## gas-phase ion-pair formation e⁻ + In(OH)(Me-amd)2 → In(Me-amd)2⁺ + OH⁻ + e⁻, Me-amd: N,N'-dimethylacetamidinato
B2GP-PLYP-D3(BJ)//ωB97X-D3(BJ) results
remark: not checked against measurements
thermochemical threshold energy at 0 K: 6.96 eV

## solution-phase Si-Si bond oxidation of Si(SiH3)F2-SiH3 (Si cluster model, oxidizer: H2O2, solvent: water), c(etchant) = 1 mol dm⁻³, one-step oxidation, no extra explicit water molecules
r2SCAN-D4/SMD//B3LYP-D4 results
remark: this method missed its lab check; the change with temperature is unreliable; a closed shell was kept, though an open one is lower
log10 of the Eyring rate per bond in s⁻¹ (80 °C, 1 mol/L of etchant): 2.1

## reaction Si(OSiH3)2F-OSiH3 + CH3COOH (aq, Si-O cleavage, SiO2 cluster model), 3 additional explicit water molecules, 1 M etchant, associative mechanism
ωB97M-V/C-PCM//B3LYP-D4 results
remark: this method missed its lab check
Gibbs energy of the reactant complex relative to the separated reactants (25 °C): 33.7 kJ/mol
Gibbs energy of the first transition state relative to the separated reactants (Si-O forms, 25 °C): 65.6 kJ/mol
Gibbs energy of the intermediate relative to the separated reactants (adduct, 25 °C): 62.2 kJ/mol
Gibbs energy of the second transition state relative to the separated reactants (Si-O breaks and H transfer, 25 °C): 80.7 kJ/mol
Gibbs energy of the product complex relative to the separated reactants (25 °C): 72.6 kJ/mol

## Si3H8 adsorbed on Si-terminated Mo3Si(110) precovered with 7.4 Br per nm², 1.35 nm² cell
optB88-vdW//rev-vdW-DF2 results
remark: a rough estimate, and no saddle
energy to press the molecule through the layer, relative to the gas: 0.71 eV

## perovskite CaTiO3:In,Nb (1 In_Ti + 1 Nb_Ti per 8 f.u.), stress-free P1 structure, lowest-energy arrangement identified
r2SCAN+rVV10 results
remark: not checked against measurements
mean bond length of In: 2.111 Å
shortest bond of In: 2.102 Å
effective coordination number of In: 6
largest displacement of In from its ideal site: 0.01 Å
largest displacement of O from its ideal site: 0.62 Å

## nonpolar orthorhombic Pbcn HfO2 co-doped with 3.12% La on the cation sublattice and 1.56% H on the anion sublattice, zero stress, one Hf31LaO63H special quasirandom structure (SQS)
GGA-PBEsol results
remark: not checked against measurements
shortest edge of the pseudocubic cell: 4.932 Å
middle edge of the pseudocubic cell: 5.206 Å
longest edge of the pseudocubic cell: 5.707 Å

## Sc-terminated ScSi(010) with one Si atom replaced by Sc at a depth of 5.4 Å, lattice constants c < a < b
RPBE on rescaled rev-vdW-DF2 geometries results
remark: the same calculation in rev-vdW-DF2 missed its lab check on pure metals; run without spin, though it may be magnetic
substitution energy (Sc taken from solid Sc, Si returned to solid Si): 3.11 eV

## the gas-phase protolysis Cu(dmap)2 + H2O2 → Cu(dmap)(OOH) + Hdmap, Hdmap: 1-dimethylamino-2-propanol, dmap: 1-dimethylamino-2-propoxide
ωB97M-V//ωB97X-D3(BJ) results
remark: this method missed its lab check on transition metals' reaction enthalpies
reaction enthalpy at 298 K: 66.4 kJ/mol
Gibbs energy of reaction at 100 °C and 1 bar: 48.3 kJ/mol
Gibbs energy of reaction at 200 °C and 1 bar: 43.6 kJ/mol
Gibbs energy of reaction at 300 °C and 1 bar: 38.9 kJ/mol
Gibbs energy of reaction at 400 °C and 1 bar: 34.2 kJ/mol

## second transition state in the aqueous cleavage of the Si-C bond of Si(OSiH3)2(OH)-CH3 (a cluster model of a low-k organosilicate) by OH⁻ with N(CH3)4⁺, 3 further explicit waters, etchant at 1 mol/L, its parts already together, associative path; at this point: Si-C breaks and H transfer
ωB97M-V/SMD//B3LYP-D4 results
Si-C Wiberg bond order (bond to the leaving group): 0.20
intrinsic atomic orbital charge on the central Si: 1.87 e
intrinsic atomic orbital charge on the leaving C: -1.05 e

## Ti substituting for Ru in amorphous Ru50Zr50, site-averaged
PBEsol on r2SCAN geometries results
remark: not checked against measurements; a learned potential made the glass
substitution energy (against bulk Ti and bulk Ru): 0.42 eV

## α-AlF3(01-12) at its fivefold-coordinated site, ligand transfer F* + HI → I* + HF, which hands I to a top Al atom (originally bonded to 5 F), cell area 1.92 nm²
ωB97M-V//r2SCAN+rVV10 results
remark: r2SCAN+rVV10 missed its lab check on barriers; a lower path may exist; no saddle was found
activation barrier (from the adsorbed state): 1.29 eV

## sphalerite-type ZnS(110) with one H2S for each top-layer Zn, one third of them dissociated into SH and H, C atom (in C2H5Zn; bonded to 2 H, C and Zn) of the adsorbed product of the step S-H* + ZnEt2 → S-ZnEt* + C2H6, surface concentration Γ = 0.82 nm⁻²
HSE06 ΔSCF on r2SCAN+rVV10 geometries results
remark: its lab check passed, but had no case like this; the surface is metastable, as it has a lower form; the product may have lower forms
core-level C 1s binding energy (from the vacuum level of the adsorbate-free surface, calibrated to one measured line): 287.44 eV

## amorphous In-Ga-Zn-O (In:Ga:Zn = 2:1:3), O atom (neighbours Zn at 1.90 Å (which has 4 O), Ga at 1.92 Å (4 O), Zn at 1.96 Å (4 O), In at 2.27 Å (6 O); 2.8 Å from the defect) at an O vacancy (charge +2; the missing O was bonded to 2 In and 1 Zn; nearest metals Zn at 2.4 Å, Zn at 2.6 Å, In at 2.7 Å, In at 3.0 Å and In at 3.1 Å)
LAK on r2SCAN geometries results
remark: such values missed their lab check; a learned potential made the glass
quadrupole coupling C_Q of ¹⁷O: -2.00 MHz
field-gradient asymmetry η: 0.78

## InSb (F-43m) with Te on 6.25% of the Sb sites (9.0×10²⁰ cm⁻³), periodic array of neutral dopants, at the undoped r2SCAN+rVV10 lattice, no spin-orbit coupling
HSE06 on r2SCAN geometries results
remark: not checked against measurements
band velocity relative to the undoped band's (corrected for the array's band folding, at the Fermi surface): 0.98
spectral weight kept by the unfolded band (at the Fermi surface): 95 %
share of the band on Te (at the Fermi surface): 4.1 %
share of the band on the replaced atom before doping (at the Fermi surface): 3.0 %

## α-cristobalite SiO2(101) surface with 4.9 single silanols/nm², etch step (*O)3SiF + HCl(g) + H2O(g) → (*O)2SiClF + *OH + H2O(g) (HCl breaking the Si-O back bond, with H2O as the proton's relay), in-plane cell area of 1.63 nm²
HSE06-D3(BJ)//r2SCAN+rVV10 results
remark: r2SCAN+rVV10 missed its lab check on barriers; a higher saddle may lie on the way
reverse barrier (from the adsorbed products): 0.34 eV

## non-centrosymmetric orthorhombic Pca21 HfO2 with S on 1.56% of the anion positions, stress-free Hf32O63S cell, monodomain, 1 = long axis, 3 = polarization direction with fluorite as the nonpolar reference
r²SCAN results
remark: not checked against measurements
piezoelectric constant d33: -2.0 pm/V
piezoelectric constant d31: -3.5 pm/V
piezoelectric constant d32: -1.8 pm/V
piezoelectric constant d15: -3.2 pm/V
piezoelectric constant d24: 7.1 pm/V
piezoelectric constant d33,f of a clamped film (along c): -3.55 pm/V

## monoclinic gallium sesquioxide, Sr at the Ga position, Ga site, CN = 6 (O), d_avg = 2.00 Å, M = 2 μB (q = +1), 1 μB (q = 0), metastable at q = 0
HISS results
remark: the same atoms are lower as another defect
mass-weighted displacement ΔQ between the charge states (+1/0): 3.08 amu^½ Å
largest displacement of an atom between the charge states (+1/0): 0.25 Å

## ScCp2Cl adsorbed on Al/Sc-terminated Al3Sc(111) precovered with 10.3 Sc per nm², A = 2.03 nm²
RPBE//rev-vdW-DF2 results
remark: the same calculation in rev-vdW-DF2 missed its lab check on clean surfaces; the program warned about an electronic state; an adsorbed state may be short-lived; it may split as it lands; it binds differently on the clean surface
change in adsorption energy from the clean surface (positive if weaker): -1.15 eV

## wurtzite GaN in P63mc, Ca on Ga's site, charge 0, spin 1/2, about Cs symmetry, nucleus: Ca with 4 N at 2.20 to 2.26 Å, part of the defect, 2.26 Å from the atom with the most spin
HSE results
quadrupole coupling eQVzz/h of ⁴³Ca: -3.74 MHz
field-gradient asymmetry η: 0.28
net spin on the atom (in its Voronoi cell): 0.042 electrons
net s spin on the atom (in its PAW sphere): 0.004 electrons
net p spin on the atom (in its PAW sphere): 0.011 electrons
net d spin on the atom (in its PAW sphere): 0.027 electrons

## Si-terminated TaSi2(10-12) slab with Sc substituted at one Si site 0.4 Å below the surface
RPBE on rescaled rev-vdW-DF2 geometries results
remark: the same calculation in rev-vdW-DF2 missed its lab check on pure metals
substitution energy (Sc taken from solid Sc, Si returned to solid Si): 0.08 eV
segregation energy (from the like site 4.2 Å deep, negative if this site is favored): -1.32 eV

## amorphous In-Ga-Zn oxide (In:Ga:Zn = 2:1:2), O atom (bonded to 3 In and 1 Ga; 3.11 Å from the defect) at an O vacancy (charge +2; the missing O was bonded to 2 In and 1 Ga; nearest metals Ga at 2.0 Å, In at 2.2 Å, In at 2.5 Å, Ga at 3.3 Å and Zn at 3.6 Å)
LAK on r2SCAN geometries results
remark: such values missed their lab check; a learned potential made the glass; includes a lasting rearrangement of the glass
quadrupole coupling C_Q of ¹⁷O: 2.06 MHz

## F out-diffusion at the Ni/Si-terminated NiSi(010) surface, b < a < c, F coverage 1.7 nm⁻², from the lowest-energy site at 2.15–4.3 Å depth to that at ≤ 2.15 Å
RPBE on rescaled rev-vdW-DF2 geometries results
remark: not checked against measurements; a lower route may have been missed; the saddle leads to a state with a displaced host atom; not the effective barrier, as the route passes a lower minimum that would trap the atom
energy of the saddle point relative to the starting site (without zero-point energy): 0.18 eV

## NH3* → NH2* + H* on Ru(0001) with 1.9 nm⁻² of preadsorbed N,N'-dimethylacetamidinate, 1.59 nm² cell, Me-amd: N,N'-dimethylacetamidinate
rev-vdW-DF2 results
remark: this method missed its lab check on clean surfaces' barriers
activation barrier from the adsorbed reactant: 1.24 eV
reverse activation barrier from the separately adsorbed products: 1.35 eV

## alpha-MoO3 in Pnma, interstitial Ar
HSE results
remark: a lower state may be missing; the carriers may be the host's own; a further charge may be stable; this method missed its lab check
highest stable charge: 2 e

## amorphous In-Ga oxide (In:Ga = 2:1), In atom (bonded to 5 O and 1 H; to 5 O without the defect; 1.98 Å from the defect) at interstitial H (charge -1; as H on metal; nearest metals In at 1.8 Å, In at 2.0 Å, Ga at 2.7 Å, In at 3.5 Å and In at 3.6 Å)
HSE06 on r2SCAN geometries results
remark: such values missed their lab check, which had only other elements; a learned potential made the glass; usually not the lowest form at this charge; includes a lasting rearrangement of the glass
quadrupole coupling C_Q of ¹¹⁵In: -232 MHz

## the gas-phase protolysis Al(NH2)Cl2 + NH3 → Al(NH2)2Cl + HCl
ωB97M-V//ωB97X-D3(BJ) results
reaction enthalpy at 298 K: 64.2 kJ/mol
Gibbs energy of reaction at 100 °C and 1 bar: 64.9 kJ/mol
Gibbs energy of reaction at 200 °C and 1 bar: 64.7 kJ/mol
Gibbs energy of reaction at 300 °C and 1 bar: 64.2 kJ/mol
Gibbs energy of reaction at 400 °C and 1 bar: 63.6 kJ/mol

## polar orthorhombic (Pca21) Hf0.75Zr0.25O2 with Y on 12.5% of the cation sites and compensating vacancies on 3.12% of the O sites, stress-free, one quasi-random Hf21Zr7Y4O62 cell, uniform polarization reversal with oxygen crossing the cation planes, through Pbcm
DFT-LDA results
remark: not checked against measurements
switching barrier: 171.7 meV per formula unit
energy of the reversed state relative to the start, with the dopants left in place: 18.7 meV per formula unit
spontaneous polarization (half the charge switched along c): 71.6 μC/cm²

## amorphous In-Ga-O with In:Ga = 1:1, O atom (bonded to 2 In and 1 Ga at 1.84 to 2.06 Å), undefected host, quenched structure no. 5
LAK on r2SCAN geometries results
remark: such values missed their lab check; a learned potential made the glass
quadrupole coupling C_Q of ¹⁷O: 4.71 MHz

## gaseous Ni(CO)2(PF3), name: dicarbonyl(trifluorophosphine)nickel
binary-encounter-Bethe (BEB) theory on Hartree-Fock orbitals with an ωB97M-V threshold results
remark: not checked against measurements; its ionization threshold is unsure
total electron-impact ionization cross section at 10 eV: 0.0783 Å²

## MgZnSe2 in P-4m2, no. 115, Pd at the Mg position, alloy with an ordered atomic arrangement
r2SCAN+rVV10 with HSE06 band edges results
highest stable charge: 1 e

## amorphous In-Ga-O with In:Ga = 1:5, Ga atom (bonded to 4 O; to 5 O without the defect; 2.15 Å from the defect) at an O vacancy holding one H (charge +1; as H on metal; the missing O was bonded to 3 Ga; nearest metals Ga at 1.8 Å, Ga at 2.0 Å, Ga at 2.1 Å, Ga at 3.1 Å and Ga at 3.6 Å)
r²SCAN results
remark: such values missed their lab check; a learned potential made the glass
quadrupole coupling C_Q of ⁷¹Ga: -20.3 MHz
field-gradient asymmetry η: 0.68

## Nb4N3 in I4/mmm, no. 139, Cl_i migration, on the way Cl takes a site of N and pushes that atom out, at the highest saddle for diffusion in three dimensions, Cl next to 4 Nb and 2 N, host Nb/N displaced off the lattice sites
r²SCAN results
remark: rough, from a coarse k-mesh
relaxation volume: 20.6 Å³